When interstitial Zn atom at the Ga-type core of the Frank partial of vacancy character in AsGa (F-43m) (Burgers vector 1/3⟨111⟩, line along ⟨110⟩, fault plane (111), lowest core structure found, one defect per 16.0 Å of line) is calculated with HSE06 on r2SCAN geometries (remark: the same calculation in r2SCAN missed its lab check in Si), the binding energy to the dislocation (positive if they attract, Fermi level 0.1 eV above the valence band) is 0.72 eV and the binding energy to the dislocation (positive if they attract, Fermi level 1.22 eV above the valence band) is 1.77 eV. When N on C's site at the Si core of the Frank partial of vacancy type in SiC (P63mc) (4H polytype, Burgers vector 1/4[0001], line along ⟨11-20⟩, fault plane (0001), lowest core structure found, one defect per 12.3 Å of line) is calculated with DFT (r2SCAN) (remark: this method missed its lab check in Si), the binding energy to the dislocation (positive if they attract, charge +1) is 0.40 eV. We ran HSE06 on r2SCAN geometries on Mn on Ge's site at the perfect screw dislocation in Ge (Fd-3m) (Burgers vector 1/2⟨110⟩, line along ⟨110⟩, core structure: glide set, reconstructed with a double period, one defect per 16.1 Å of line) (remark: the same calculation in r2SCAN missed its lab check in Si; an electronic state is unsure) and found that its binding energy to the dislocation (positive if they attract, Fermi level 0.17 eV above the valence band) is 1.20 eV and its binding energy to the dislocation (positive if they attract, Fermi level 0.42 eV above the valence band) is 1.05 eV. When Al-site Zn in the core of the 90° Al-core Shockley partial in AlAs (F-43m) (Burgers vector 1/6⟨112⟩, line along ⟨110⟩, glide plane (111), core structure: glide set, with the double-period reconstruction, one defect per 16.1 Å of line) is calculated with DFT (r2SCAN) (remark: this method missed its lab check in Si), the binding energy to the dislocation (positive if they attract, charge 0) is 0.88 eV. We ran HSE06 on r2SCAN geometries on substitutional Cu on the Si site at the 90° Shockley partial dislocation in Si (Fd-3m) (Burgers vector 1/6⟨112⟩, line along ⟨110⟩, glide plane (111), core structure: glide set, with the double-period reconstruction, one defect per 15.4 Å of line) (remark: the same calculation in r2SCAN missed its lab check) and found that its binding energy to the dislocation (positive if they attract, charge -1) is 1.51 eV and its binding energy to the dislocation (positive if they attract, charge +1) is 1.36 eV. We ran DFT (r2SCAN) on In_P at the In core of the 30° Shockley partial dislocation in InP (F-43m) (Burgers vector 1/6⟨112⟩, line along ⟨110⟩, glide plane (111), core structure: glide set, with its core atoms paired along the line, one defect per 16.7 Å of line) (remark: this method missed its lab check in Si) and found that its binding energy to the dislocation (positive if they attract, charge 0) is 1.19 eV. We ran DFT (PBEsol) on Cr on Ag's site at the 1/2⟨110⟩ edge dislocation in Ag (Fm-3m) (Burgers vector 1/2⟨110⟩, line along ⟨112⟩, glide plane (111), one defect per 9.9 Å of line) (remark: the same calculation in r2SCAN missed its lab check; only the best place tried, as it's hardly bound or is repelled) and found that its binding energy to the dislocation (positive if they attract) is 0.00 eV. When Ni_i at the ⟨c⟩ screw threading dislocation core in AlN (P63mc) (Burgers vector [0001], line along [0001], lowest core structure found, one defect per 10.0 Å of line) is calculated with DFT (r2SCAN) (remark: this method missed its lab check in Si), the binding energy to the dislocation (positive if they attract, Fermi level at mid-gap, charge 0 at the core and +1 in the bulk) is 6.33 eV, the binding energy to the dislocation (positive if they attract, charge +1) is 5.63 eV, the binding energy to the dislocation (positive if they attract, charge 0) is 6.01 eV, the binding energy to the dislocation (positive if they attract, charge -1) is 7.63 eV and the binding energy to the dislocation (positive if they attract, charge -2) is 9.40 eV. We ran HSE06 on r2SCAN geometries on Sn on C's site at the 90° Shockley partial in C (Fd-3m) (Burgers vector 1/6⟨112⟩, line along ⟨110⟩, glide plane (111), core structure: glide set, with the double-period reconstruction, one defect per 10.1 Å of line) (remark: the same calculation in r2SCAN missed its lab check in Si; the core shifts or is rebuilt, so it depends on the defects' spacing) and found that its binding energy to the dislocation (positive if they attract, Fermi level 0.01 eV above the valence band) is 5.15 eV and its binding energy to the dislocation (positive if they attract, Fermi level 4.81 eV above the valence band) is 6.37 eV.